First-principles data

zinc blende GaP (F4̄3m, no. 216) by r2SCAN => ε_elec from r2SCAN 9.36 [experimental value: electronic permittivity 9.11 (zincblende, 300 K, derived from refractive index data)]
MgO₂Zn (P3m1, no. 156) by r2SCAN => ε_elec from r2SCAN 3.43